{"formula": "Pt4Zn3Ga", "sg": "I4/mmm", "xc": "BEEF-vdW", "remark": "doubtful: it includes the strain energy of another functional's geometry", "E_form [eV per atom]": -0.54}